Calculated properties

pristine (010) facet of Pnma NiSi (smallest lattice constant b), reacted AsH3 (split into AsH (on Ni and Si) and 2 × H (on Si)), at a coverage of 0.89/nm² by r²SCAN on r²SCAN+rVV10 geometries (remark: the thin slab distorts; the surface is metastable, as it has a lower form; other products may be lower) → work function with the adsorbate 4.67 eV
bare Mo(110) surface, reacted SiMe2(NMe2)2 (split into C5H15N2Si (on Mo) and CH3 (on Mo)), at a coverage of 0.89/nm² by r²SCAN on r²SCAN+rVV10 geometries (remark: other products may be lower) → work function with the adsorbate 3.45 eV
clean TiN(100) slab, intact adsorbed (benzene)(1,3-cyclohexadiene)ruthenium, at a coverage of 0.86/nm² by r²SCAN on r²SCAN+rVV10 geometries (remark: partly dissociated, with a bond stretched by over 18%) → work function with the adsorbate 2.96 eV
bare Ru(0001) surface, adsorbed product of the step RuCp2 → C10H9Ru* + H* (RuCp2 dissociates at a C-H bond of a ring), at a coverage of 0.99/nm² by r²SCAN on r²SCAN+rVV10 geometries (remark: the product may have lower forms) → work function with the adsorbate 3.82 eV